Simulation summary

crystal, case, theory, remark, common logarithm of the rate coefficient in s⁻¹ for reaction from the adsorbed state at T = 100 °C, common logarithm of the rate coefficient in s⁻¹ for reaction from the adsorbed state at T = 200 °C, common logarithm of the rate coefficient in s⁻¹ for reaction from the adsorbed state at T = 300 °C, common logarithm of the rate coefficient in s⁻¹ for reaction from the adsorbed state at T = 400 °C
OH-terminated α-cristobalite SiO2(101) with 4.9 OH nm⁻² as single silanols, "reaction O-H* + GeCl4 + MeNH2 → O-GeCl3* + MeNH2·HCl (first ligand exchange), computational cell spanning 1.63 nm^2", transition-state theory on HSE06-D3(BJ)//r2SCAN+rVV10 with a ωB97M-V cluster correction, r2SCAN+rVV10 missed its lab check on barriers; the products lie above the transition state, 6.0, 7.2, 7.9, 8.4